Calculated properties

tetragonal NbW3Mo2 [P4/mmm], Hf_W defect (next to 8 W), 1/12 substitution / HSE06 hybrid DFT (remark: doubtful: it includes the strain energy of another functional's geometry) / energy of substitution: 0.20 eV
rhombohedral Al4C3 [R-3m], Cl substituting for C (6-fold site), 1 in 21 / rev-vdW-DF2 (remark: doubtful: it includes the strain energy of another functional's geometry) / energy of substitution: 3.34 eV
orthorhombic ZrTiMo2Si4 [Pmm2], Ta_Zr defect, 1/4 substitution / DFT (PBEsol) / energy of substitution: 0.13 eV
tetragonal CuHg2GaTe4 [I-4], Zn_Cu defect, 1/5 substitution / DFT-LDA (remark: doubtful) / energy of substitution: -0.17 eV
beta-selenium(IV) oxide, H_O defect (site 3 of 3), 1/16 substitution / r2SCAN+D3(BJ) / energy of substitution: 2.37 eV
triclinic Hf2Pt2Se3Te5 [P1], Fe_Pt defect (site 2 of 2), 1/4 substitution / r2SCAN+rVV10 / energy of substitution: 1.12 eV
triclinic Ta2V2C3 [P-1], Nb_Ta defect, 1/10 substitution / DFT (PBEsol) / energy of substitution: 0.08 eV
tetragonal AgAlSiSe4 [I-4], Mn_Ag defect, 1/5 substitution / PET-OMat-S (machine-learned potential) / energy of substitution: 0.17 eV